Calculated properties

- clean Ru(0001) surface, reaction Ru(PhEt)(Et-chd) → Ru(PhEt)* + Et-chd* (Ru(PhEt)(Et-chd) = (1-ethyl-1,4-cyclohexadiene)(ethylbenzene)ruthenium) at a full inhibitor layer of aniline (bound by aniline → C6H6N* + ½ H2; 1.9 per nm²), in-plane cell area 1.57 nm²: r2SCAN+rVV10 (remark: an unconfirmed saddle; the inhibitors move aside, over an unknown barrier) transition-state Ru···C separation, minimum of 5 reacting pairs 2.10 Å, longest reacting Ru–C distance at the TS (of 5) 2.89 Å, r‡(Ru–Ru) of the reacting pair 2.96 Å
- gas-phase electron-impact dissociative ionization (SiF3)2O + e⁻ → SiF3⁺ + SiF3O + 2e⁻, parent molecule: hexafluorodisiloxane: PBE0-D3(BJ)//ωB97X-D3(BJ) (remark: not checked against measurements) thermodynamic threshold (T = 0 K) 15.41 eV
- bare, unpassivated (-111) surface of the monoclinic polymorph of ZrO2, surface O atom (bonded to H and 2 Zr; donating an H bond to O; 0.1 Å above the adsorbate-free surface's top heavy atom) beside reacted H2O (split into OH (on Zr) and H (on O)), at a coverage of 0.75/nm²: r2SCAN+rVV10 (remark: other products may be lower) r(O-H) 0.99 Å, minimum bond distance r_min(O–Zr) 2.15 Å, longest O-Zr bond distance 2.20 Å, hydrogen-bond distance from the donated H to the O acceptor 1.80 Å
- Ga dangling bond back-bonded to three N atoms near the interface of SiO2 on the polar faces of GaN, 0.7 Å into the GaN from interface 1, the Ga face, (0001), of GaN against SiO2, total charge +1, reaction: Ga-H + H on an anion → bare Ga + H2: r²SCAN (remark: one path at one site in one model; not checked against measurements) energy of the reaction's starting state measured from an isolated uncharged dangling bond, H2 in vacuum and a hole at the GaN valence-band top -2.84 eV, energy of the transition structure minus the summed energies of a lone neutral dangling bond, a gas-phase H2 molecule and a hole at the GaN VB maximum -2.37 eV